LiLaRh4B4 in F222 by r2SCAN meta-GGA → net magnetic moment 0.00 μB per atom
TlLaBr4 in R-3m by r2SCAN meta-GGA → net magnetic moment 0.00 μB per atom
KCuCrS3 in Cmcm by r2SCAN meta-GGA (remark: the magnetic order is undecided) → net magnetic moment 0.35 μB per atom
CrAs2O7 in P1 by r2SCAN+U → net magnetic moment 0.20 μB per atom
SbAsO4 in P21/m by DFT (PBE) → net magnetic moment 0.00 μB per atom
MnRuP in P-62m by DFT (PBE) → net magnetic moment 0.00 μB per atom
RbCH4(HF2) in Imm2 by r2SCAN+D3 → net magnetic moment 0.00 μB per atom
Ba2Au(PO4)2 in C2/m by r2SCAN meta-GGA → net magnetic moment 0.00 μB per atom
CeCo5P3 in P4/mmm by r2SCAN meta-GGA → net magnetic moment 0.68 μB per atom
CuPt-ordered Ga2SbAs in R3m by r2SCAN+rVV10 → net magnetic moment 0.00 μB per atom
MnCl2 in P42/nmc by r2SCAN+U → net magnetic moment 0.00 μB per atom
Nb6GaAl in Pm-3 by r2SCAN meta-GGA → net magnetic moment 0.00 μB per atom
CaTiN2 in P21/c by DFT (PBE) → net magnetic moment 0.00 μB per atom
TmPd6CuSb in F-43m by r2SCAN meta-GGA (remark: 4f moments left out) → net magnetic moment 0.00 μB per atom
KCaBr3 in Pm-3m by r2SCAN meta-GGA → net magnetic moment 0.00 μB per atom
FeF4 in P42/mnm by r2SCAN+U+rVV10 → net magnetic moment 0.00 μB per atom